Simulation summary

RPBE ΔSCF on r²SCAN+rVV10 geometries run on clean Cu(111), surface Cu atom (bonded to H and 9 Cu, and to Si of the adsorbate; level with the adsorbate-free surface's top heavy atom; one of 2 alike) beside intact adsorbed SiH3(NMe2), at a coverage of 1.14/nm² (remark: its lab check passed, but had no case like this) finished: Cu 2p3/2 binding energy (referenced to the Fermi level, calibrated to one measured line) = 933.37 eV, XPS chemical shift of Cu 2p3/2 from the substrate component = 0.56 eV